First-principles data

[rev-vdW-DF2//r²SCAN+rVV10] amorphous SiO2 with 4.1 OH per nm², reaction Ru(acac)2(CO)2 → Ru(acac)2(CO)* + CO (Ru(acac)2(CO)2 = bis(acetylacetonato)dicarbonylruthenium), 1.45 nm² cell (remark: r2SCAN+rVV10 missed its lab check on barriers; one patch of a glass that a learned potential made; the slab has a lower form): energy barrier with respect to the adsorbed state = 2.13 eV, ETS − E(separated reactants) = 0.91 eV
[ωB97M-V//r²SCAN+rVV10 with a CCSD(T) cluster correction] H-covered Si(110), reaction Si2H6(g) + H* → Si2H5* + H2(g) (exchange with a surface group; the molecule's Si atom gives one of its own H atoms to the leaving group, and takes the surface's) at a surface Si atom, 1.25 nm² cell (remark: not checked against measurements): activation energy with respect to the adsorbed reactant = 2.28 eV, saddle-point energy relative to the separated reactants = 2.00 eV, Ea,rev (from adsorbed products) = 2.31 eV, maximum uphill energy along the full pathway through desorption, from any state to any later one = 2.28 eV